crystal	symmetry	system	method	surface energy [J/m²]
MgTe2O5	Pbcn	(111) surface	r2SCAN	0.45